Calculated properties

formula & symmetry & theory & result \\
\hline
antiperovskite Sr3NSb & Pm-3m & PET-OMAD-S (machine-learned potential) & Voigt–Reuss–Hill shear modulus 44.01 GPa; polycrystalline Young's modulus (Hill) 102.2 GPa; single-crystal elastic constant C11 114.3 GPa; single-crystal elastic constant C12 18.32 GPa; single-crystal elastic constant C44 41.52 GPa; VRH Poisson's ratio 0.162 \\
RbKBaSrBr6 & R3 & PET-OMAD-S+D3(BJ) (machine-learned potential) & Voigt–Reuss–Hill shear modulus 8.65 GPa; polycrystalline Young's modulus (Hill) 22.52 GPa; single-crystal elastic constant C11 32.28 GPa; single-crystal elastic constant C12 21.69 GPa; single-crystal elastic constant C13 11.10 GPa; single-crystal elastic constant C33 24.12 GPa \\
Cd2Cs2SSe2 & C2/m & PET-OMAD-S (machine-learned potential) & Voigt–Reuss–Hill shear modulus 9.84 GPa; polycrystalline Young's modulus (Hill) 25.49 GPa; VRH Poisson's ratio 0.295; longitudinal sound velocity v_l (polycrystalline) 2.610 km s⁻¹; shear sound speed (polycrystalline) 1.408 km s⁻¹; Θ_D (elastic) 146.6 K \\
Pb5S3Se2 & Immm & GGA-PBEsol & Voigt–Reuss–Hill shear modulus 31.65 GPa; polycrystalline Young's modulus (Hill) 80.18 GPa; VRH Poisson's ratio 0.267; longitudinal sound velocity v_l (polycrystalline) 3.526 km s⁻¹; shear sound speed (polycrystalline) 1.989 km s⁻¹ \\
GeSi4C4Sn & I-4 & GGA-PBEsol & Voigt–Reuss–Hill shear modulus 122.1 GPa; polycrystalline Young's modulus (Hill) 293.0 GPa; single-crystal elastic constant C11 296.1 GPa; single-crystal elastic constant C12 80.28 GPa; single-crystal elastic constant C13 107.3 GPa \\
GeS2Se2Sn & Pm & rVV10 & Voigt–Reuss–Hill shear modulus 17.31 GPa; polycrystalline Young's modulus (Hill) 44.95 GPa; VRH Poisson's ratio 0.299 \\
AgAl7 & P-1 & PET-OMAD-S (machine-learned potential) & Voigt–Reuss–Hill shear modulus 30.92 GPa; polycrystalline Young's modulus (Hill) 82.24 GPa; VRH Poisson's ratio 0.330; longitudinal sound velocity v_l (polycrystalline) 5.682 km s⁻¹; shear sound speed (polycrystalline) 2.863 km s⁻¹; Θ_D (elastic) 376.7 K \\
Ba2F2OSe2Ta2 & I4/mmm & MACE-MPA-0 (machine-learned potential) & Voigt–Reuss–Hill shear modulus 36.26 GPa; polycrystalline Young's modulus (Hill) 95.04 GPa; single-crystal elastic constant C11 171.3 GPa; single-crystal elastic constant C12 72.17 GPa; single-crystal elastic constant C13 53.31 GPa; single-crystal elastic constant C33 94.13 GPa \\
RuNiSi2 & Cm & MACE-MPA-0 (machine-learned potential) & Voigt–Reuss–Hill shear modulus 78.35 GPa; polycrystalline Young's modulus (Hill) 207.2 GPa; VRH Poisson's ratio 0.323; longitudinal sound velocity v_l (polycrystalline) 6.388 km s⁻¹; shear sound speed (polycrystalline) 3.269 km s⁻¹; Θ_D (elastic) 473.3 K \\
Li4RaSb2 & R-3m & PET-MAD-S 1.6 (machine-learned potential) & Voigt–Reuss–Hill shear modulus 19.62 GPa; polycrystalline Young's modulus (Hill) 47.61 GPa; single-crystal elastic constant C11 62.35 GPa; single-crystal elastic constant C12 10.32 GPa; single-crystal elastic constant C13 10.46 GPa; single-crystal elastic constant C33 61.69 GPa \\
MgCd4ZnSe6 & P3m1 & PET-MAD-S 1.6 (machine-learned potential) & Voigt–Reuss–Hill shear modulus 17.69 GPa; polycrystalline Young's modulus (Hill) 47.44 GPa; single-crystal elastic constant C11 73.28 GPa; single-crystal elastic constant C12 38.48 GPa; single-crystal elastic constant C13 34.44 GPa; single-crystal elastic constant C33 86.01 GPa \\
Al2BaO6Pb & R-3 & MACE-MPA-0 (machine-learned potential) & Voigt–Reuss–Hill shear modulus 38.71 GPa; polycrystalline Young's modulus (Hill) 102.7 GPa; single-crystal elastic constant C11 219.6 GPa; single-crystal elastic constant C12 87.54 GPa; single-crystal elastic constant C13 39.36 GPa; single-crystal elastic constant C33 146.6 GPa \\